{"compound": "Mn2STe", "space_group": "Cm", "method": "PET-OMat-S (machine-learned potential)", "wavenumber of the lowest-lying optical phonon at the Brillouin zone centre (negative if imaginary) [1/cm]": 34.28}
{"compound": "ordered Mg0.5Cd0.5S", "space_group": "R-3m, #166", "system": "ε_biax = +1.5% in the (0001) plane, all other strains zero", "method": "TASK", "calculated bandgap [eV]": 2.83}
{"compound": "RuPdGe2", "space_group": "P21, #4", "method": "revPBE", "remark": "doubtful", "mean density of states in a window of roughly ±0.2 eV centred on EF [states/eV per atom]": 0.189}
{"compound": "La2BiAlO6", "space_group": "C2/m, #12", "method": "r²SCAN", "formation energy from the elements [eV/atom]": -2.96}
{"compound": "Li2CrF6", "space_group": "P42/mnm", "system": "+0.5% uniaxial strain along [001]", "method": "GGA-PBEsol", "total magnetic moment per atom [μ_B/atom]": 0.22}
{"compound": "HfZrSi2O8", "space_group": "I-4m2, #119", "system": "at 10 gigapascals", "method": "GGA-PBEsol", "volume change [%]": -3.972}
{"compound": "GaAl3As3Sb", "space_group": "Pmm2", "method": "GGA-PBEsol", "direction-averaged hole mass mh (harmonic mean) [m0]": 0.171, "Hill-averaged shear modulus GH [GPa]": 36.53, "Young's modulus (Voigt–Reuss–Hill average) [GPa]": 92.49, "Hill-averaged Poisson ratio": 0.266, "empirically predicted hardness HV [GPa]": 5.516}
{"compound": "L12 MgAg3", "method": "EAM (force field)", "Hill-averaged shear modulus GH [GPa]": 21.09, "Young's modulus (Voigt–Reuss–Hill average) [GPa]": 58.41, "elastic stiffness c11 [GPa]": 96.65, "elastic stiffness c12 [GPa]": 78.29, "elastic stiffness c44 [GPa]": 36.43}